DFT-PBEsol predicts that InGaAlAs₃ in Cm (ordering with Cm symmetry, 71% of pairs unlike) has a calculated band gap of 0.70 eV.

PET-OMat-S+D3(BJ) (machine-learned potential) predicts that AlAgSTe in Pmm2 has a lowest optical phonon at the zone centre (negative if imaginary) of -65.99 cm⁻¹.

PET-MAD-S 1.6 (machine-learned potential) gives CdHgTe₂ in R3m a formation energy of -0.40 eV/atom.

PBE+D3(BJ) gives WMoTe4 in Pmn21 (-0.5% biaxial strain in the (001) plane) a longest distance from Mo to its first shell of neighbours of 2.843 Å and a strain normal to the (001) plane of 0.639 %.

DFT (r2SCAN) predicts that RhCuAl4 in P4/mmm (at 5 GPa) has a lattice constant a of 4.178 Å, a lattice constant c of 5.417 Å, a density of 4.817 g/cm³, a mean distance to the nearest neighbour of 2.488 Å, a shortest distance from Rh to its first shell of neighbours of 2.492 Å and a longest distance from Rh to its first shell of neighbours of 2.709 Å.

mBJ gives Zn₂SeTe in P-4m2 a calculated band gap of 2.14 eV. As measured, ZnSe0.5Te0.5 (alloy, F-43m) has a band gap of 2.12 eV.

DFT-PBEsol gives Ni2InBi in Pmn21 (+1.2% uniaxial strain along [010]) a volume of 17.0 Å³/atom.

DFT-PBEsol gives monoclinic aluminum niobate (uniaxial strain ε = -1% along [001]) an energy relative to the unstrained cell of 0.985 meV/atom and a uniaxial stress, positive in tension of -2.584 GPa.

DFT-PBE predicts that YScAl2N4 in Pmm2 has a longest distance from N to its first shell of neighbours of 2.355 Å.

vdW-DF-cx predicts that MgPbO₂ in P4mm (remark: doubtful: it relaxed to a cell whose proportions differ from the given one's by over 8%) has a hole mass (harmonic mean over directions) of 0.969 m_e, a shear modulus (Hill average) of 18.21 GPa, a Young's modulus (Hill average) of 47.37 GPa, an elastic constant C11 of 121.2 GPa and an elastic constant C12 of 106.9 GPa.

WC predicts that half-Heusler TaFeSb ((001) biaxial strain, ε = -0.5%) has a hole mass (harmonic mean over directions) of 0.946 m_e, an energy relative to the unstrained cell of 1.183 meV/atom and a mean in-plane stress, positive in tension of -1.998 GPa.

DFT (LDA) predicts that Sc₂Cd₃SnO₈ in Cm has a calculated smallest direct gap of 1.188 eV.

DFT-PBE gives magnesium orthotitanate in Fd-3m (with the lattice vectors of Mg₂SiO₄) a mean distance to the nearest neighbour of 1.866 Å and a mean distance from the Ti site to its 4 nearest neighbours of 1.809 Å.

DFT-PBE gives Ca₂H₂ClBr in P4mm a mean electron effective mass of 0.68 m_e.

DFT (LDA) gives LaHg5 in P6/mmm a density of states within about 0.2 eV of the Fermi level of 0.473 states/eV per atom.

PET-OMat-S (machine-learned potential) gives A15 vanadium-gallium (ε = +2.25% along [001], all other strain components zero) an energy relative to the unstrained cell of 2.729 meV/atom and a uniaxial stress, positive in tension of 2.706 GPa.

DFT-PBEsol predicts that Na3Bi in Fm-3m has a volume of 27.5 Å³/atom.

DFT-PBEsol predicts that a two-dimensional structure of Ba₃SnO₄ (uniaxially strained by +2% along a shortest lattice vector) (remark: doubtful) has an ionization energy of 3.60 eV.

DFT-PBEsol predicts that SiGe₅N₈ in Pm (uniaxial strain ε = -0.75% along [001]) has a volume of 12.0 Å³/atom.

PBE+D3(BJ) predicts that Cs2K2NCl in Pm (remark: doubtful: it includes the strain energy of another functional's geometry) has a formation energy of -0.38 eV/atom.

rVV10 gives CdSnO2 in P4mm a formation energy of -1.07 eV/atom.

DFT-PBEsol gives SnSi₄Ge₅ in R3m (uniaxial strain ε = +0.8% along [0001]) a density of states within about 0.2 eV of the Fermi level of 0.077 states/eV per atom, an energy relative to the unstrained cell of 0.569 meV/atom and a uniaxial stress, positive in tension of 1.103 GPa.

DFT (r2SCAN) predicts that LaNbO₃ in Pm-3m has a formation energy of -3.03 eV/atom.

PBEsol+D3(BJ) predicts that CuO in P63/mmc (at 4.5 GPa) (remark: doubtful) has a density of states within about 0.4 eV of the Fermi level of 0.941 states/eV per atom.